formula; space group; case; functional; calculated band gap [eV]
SrInAgSe3; Cmcm; using the SrYAgSe3 cell parameters; HSE12+SOC; 0.90
SiSeS; P21; -; LDA; 2.57
ScHfRuFe; F-43m; -; LDA; 0.00
Zr3Nb3Ir2; Pmm2; -; HSE06; 0.00
LaPdCuZn; R3m; -3.6% biaxial strain in the (11-20) plane, other dimensions held; r2SCAN+D3(BJ)-ATM+SOC; 0.00
thortveitite-type scandium pyrogermanate; -; +1.5% isotropic strain within the (100) plane; MS1; 4.73
Ru3Ir; Pmm2; on the lattice of Ru3Ni; HISS; 0.00
InAlNSb; R3m; -; HISS; 0.00
Zr2SiGeO8; I-4m2; -; HLE17; 4.89
NbMo2; Cmcm; at p = 4 GPa; HSE06; 0.00
pyrite-type GeN2; Pa-3; (001) in-plane biaxial strain of +1.5%, no out-of-plane cell relaxation; RS-DDH; 3.39
MoVTe4; P-6m2; uniaxially strained by -4.5% along [1-100]; PBEsol+SOC; 0.00